Computed values

trigonal Hg₄Cd₂STe₅ [#156], +1.5% axial strain along [1-100] at fixed cross-section by r²SCAN -> mean nearest-neighbour (NN) spacing 2.778 Å, shortest S–X distance (X in the first shell) 2.543 Å, first-shell S bond distance (max.) 2.762 Å
rhombohedral HfSrF₆ [#166], with the lattice vectors of SrTiF₆ by r²SCAN -> mean nearest-neighbour (NN) spacing 2.051 Å, Hf-site bond length averaged over the 6 nearest neighbours 1.976 Å
CsIn5Bi2 [P3m1], on the lattice of CsNa5Bi2 by r²SCAN -> mean nearest-neighbour (NN) spacing 3.243 Å, mean first-shell distance at the In site 3.395 Å
B2 CoTi [#221], [001]–[110] shear strain: +4.5% by r²SCAN -> mean nearest-neighbour (NN) spacing 2.532 Å, shortest Co–X distance (X in the first shell) 2.532 Å, first-shell Co bond distance (max.) 2.642 Å